First-principles data

- Sc2HfO5 in Cmc2_1, orthorhombic: r2SCAN ρ 5.41 g/cc, energy relative to competing phases 18 meV/atom, crystal binding energy relative to isolated atoms 7.40 eV per atom
- ordered Ge0.75Si0.25 in P-4m2, tetragonal: r2SCAN ρ 4.63 g/cc, energy relative to competing phases 8 meV/atom, crystal binding energy relative to isolated atoms 4.07 eV per atom
- MoO(PO4) in P4/n, tetragonal: r2SCAN+U+rVV10 ρ 4.32 g/cc, energy relative to competing phases -43 meV/atom; vs measured: density = 4.06 g/cm³ (single crystal, directly measured density)
- Lu4TiN5 in Immm, orthorhombic: r2SCAN ρ 10.94 g/cc, energy relative to competing phases 69 meV/atom, crystal binding energy relative to isolated atoms 6.57 eV per atom, DOS(EF) 0.20 per eV per atom
- Sr3In11 in Immm, orthorhombic: r2SCAN+rVV10 ρ 6.50 g/cc, energy relative to competing phases 3 meV/atom, crystal binding energy relative to isolated atoms 2.92 eV per atom, DOS(EF) 0.35 per eV per atom
- CuIr2O6 in P321, trigonal: r2SCAN ρ 9.95 g/cc, energy relative to competing phases 66 meV/atom, crystal binding energy relative to isolated atoms 4.68 eV per atom, DOS(EF) 0.59 per eV per atom
- BaCdBi2 in I4/mmm, tetragonal: r2SCAN+rVV10 ρ 8.27 g/cc, energy relative to competing phases -16 meV/atom, crystal binding energy relative to isolated atoms 2.82 eV per atom, DOS(EF) 0.16 per eV per atom; vs measured: density = 8.27 g/cm³ (SrZnBi2 type, single crystal, X-ray density, X-ray diffraction)
- Lu3SbSe2 in P-3m1, trigonal: r2SCAN+rVV10 ρ 9.42 g/cc, energy relative to competing phases 31 meV/atom, crystal binding energy relative to isolated atoms 5.27 eV per atom, DOS(EF) 0.37 per eV per atom
- ZrRhSi2 in Pnma, orthorhombic: r2SCAN ρ 6.81 g/cc, energy relative to competing phases 59 meV/atom, crystal binding energy relative to isolated atoms 5.97 eV per atom, DOS(EF) 0.43 per eV per atom
- MgZn2Se3 in Cc: r2SCAN+rVV10 ρ 4.59 g/cc, energy relative to competing phases 18 meV/atom, crystal binding energy relative to isolated atoms 3.23 eV per atom
- FePd2Se2 in Ibam, orthorhombic: r2SCAN ρ 8.49 g/cc, energy relative to competing phases 90 meV/atom, crystal binding energy relative to isolated atoms 3.84 eV per atom, DOS(EF) 0.47 per eV per atom
- Ni6InTe2 in I4mm: LDA ρ 9.30 g/cc, energy relative to competing phases 2 meV/atom, DOS(EF) 0.59 per eV per atom